{"formula": "uncovered (110) face of tungsten", "case": "C atom (bonded to O and 2 C, and to W of the surface) of intact adsorbed acetylacetone (enol), coverage 0.88 per nm²", "xc": "RPBE ΔSCF on r²SCAN+rVV10 geometries", "remark": "not checked against measurements", "core-level C 1s binding-energy shift (relative to C bonded to O and 2 C in gaseous Hacac, 1.25, 1.43 and 1.50 Å from its heavy neighbours, after adding the adsorbate-free surface's work function) [eV]": -1.98}